First-principles data

| Formula | Symmetry | Method | Distance to the next valence band [eV] |
|---|---|---|---|
| La₃Si₂O₈Cl | C2/c, monoclinic | r²SCAN | 0.00 |
| Be(NH₃)₂F₂ | P2₁/c, monoclinic | r2SCAN+rVV10 | 0.00 |
| KTlIn₂Cl₈ | I4̄, tetragonal | r2SCAN+rVV10 | 0.49 |
| GaGeS | R3̄m, rhombohedral | r2SCAN+rVV10 | 0.00 |
| KNa₂P | Pmmn, orthorhombic | r2SCAN+rVV10 | 0.00 |
| LaRhO3 | Imma | r²SCAN | 0.22 |
| monoclinic NiP₂ | C2/c, monoclinic | r²SCAN | 0.48 |
| BaSr₃Ge₂ | Pmc2₁, orthorhombic | r²SCAN | 0.15 |
| In2SnO5 | Cmcm | r²SCAN | 0.05 |
| ZnBe₃Te₄ | P4̄3m, cubic | r²SCAN | 0.00 |
| SiP₂O₇ | P1̄, triclinic | r²SCAN | 0.02 |
| Ca₃Al₂TiO₈ | P2₁, monoclinic | r²SCAN | 0.03 |